Computed values

crystal & symmetry & functional & cell volume per atom [Å³/atom] \\
\hline
ZnPt2Au & I-4m2 & r2SCAN+rVV10 & 15.2 \\
InSnIBr2 & C2/m & r²SCAN & 39.1 \\